Calculated properties

TaW2MoSe8 [Pmm2], neutral W interstitial, 24-atom cell by GFN1-xTB (tight binding) (remark: doubtful: the cells may differ in a second way, such as a distortion that only some of them made, so their differences needn't come from the stated change) -> near-Fermi-level density of states (DOS, window half-width ≈ 0.4 eV) 0.352 states/eV per atom